Task: estimate the r2SCAN+rVV10 result for Ni(IO3)2·4H2O (P21/c).
Answer: Bader volume averaged over Ni sites 8.8 Å^3, Bader volume averaged over H sites 1.6 Å^3, Bader volume averaged over I sites 17.5 Å^3 and Bader volume averaged over O sites 15.7 Å^3

Task: estimate the r2SCAN result for Sc₄Co₃Sb₄ (Pm).
Answer: Bader volume averaged over Sc sites 11.8 Å^3, Bader volume averaged over Co sites 15.5 Å^3 and Bader volume averaged over Sb sites 30.5 Å^3

Task: estimate the r2SCAN result for Y2Ni3Ge2 (C2/m).
Answer: Bader volume averaged over Y sites 15.2 Å^3, Bader volume averaged over Ni sites 15.6 Å^3 and Bader volume averaged over Ge sites 19.4 Å^3

Task: estimate the r2SCAN result for YCo₄Sn₄Ge₂ (I4̄2m).
Answer: Bader volume averaged over Y sites 15.1 Å^3, Bader volume averaged over Co sites 13.5 Å^3, Bader volume averaged over Sn sites 21.5 Å^3 and Bader volume averaged over Ge sites 18.1 Å^3

Q: What does r2SCAN give for Sc₃Ir₂Pt (P4/mmm)?
A: The Bader volume averaged over Sc sites is 9.7 Å^3, the Bader volume averaged over Ir sites is 24.2 Å^3 and the Bader volume averaged over Pt sites is 24.3 Å^3.

Task: estimate the r2SCAN result for TlBaO2Br (Cmcm).
Answer: Bader volume averaged over Tl sites 19.8 Å^3, Bader volume averaged over Ba sites 25.5 Å^3, Bader volume averaged over Br sites 31.8 Å^3 and Bader volume averaged over O sites 16.9 Å^3

Task: estimate the r2SCAN+U result for BaYFe₄O₇ (P2₁).
Answer: Bader volume averaged over Ba sites 24.2 Å^3, Bader volume averaged over Y sites 12.5 Å^3, Bader volume averaged over Fe sites 10.9 Å^3 and Bader volume averaged over O sites 14.4 Å^3

Q: What does r2SCAN+U give for KNiOs₂O₈ (C2/m)?
A: The Bader volume averaged over K sites is 18.7 Å^3, the Bader volume averaged over Ni sites is 8.8 Å^3, the Bader volume averaged over Os sites is 12.0 Å^3 and the Bader volume averaged over O sites is 14.1 Å^3.